GGA-PBEsol gives Rb2K2Sr3CaP4 (Fmm2, #42) a me* of 0.26 m_e.
r²SCAN gives CsKHgF6 (P3m1) (remark: doubtful: two programs disagree under PBEsol) a mean atomic volume of 17.7 Å^3/atom.
MACE-MPA-0 (machine-learned potential) gives D022 TaNi3 (I4/mmm) (remark: without LO-TO splitting) a highest-frequency Γ mode without LO–TO splitting of 226 cm-1.
optPBE-vdW predicts that TiTa2NbC4 (Pmm2, #25) has a mean atomic volume of 11.1 Å^3/atom.
r²SCAN predicts that In2Al2As3P (Amm2) has a mean atomic volume of 24.8 Å^3/atom.
HSE predicts that Hf2ZrIr6Pt3 (C2/m) (-1.5% biaxial strain in the (001) plane) has a calculated VBM–CBM gap of 0.00 eV.
SOGGA predicts that Zr2N (R-3m) has an enthalpy of formation of -1.35 eV/atom.
r²SCAN predicts that Cd3MgSeTe3 (R3m, #160) has a mh* (harmonic average over directions) of 0.278 m_e.
r²SCAN+rVV10 predicts that ZrTe2 (R-3m, #166) has a frequency of the lowest Γ-point optical mode (negative values denote imaginary frequencies) of 101.7 cm-1.
PET-MAD-S 1.6 (machine-learned potential) gives AgGa2SbSe2 (I-4m2, #119) a modulus of rigidity (Hill average) of 19.37 GPa, an E_Hill of 51.50 GPa, an elastic modulus C11 of 82.78 GPa, an elastic modulus C12 of 24.76 GPa, an elastic modulus C13 of 41.88 GPa and an elastic modulus C33 of 70.02 GPa.
HSE gives SrMoIr (P4/nmm, #129) a B0 of 75 GPa.
HSE predicts that TiMo2 (Cmmm) has a calculated VBM–CBM gap of 0.00 eV.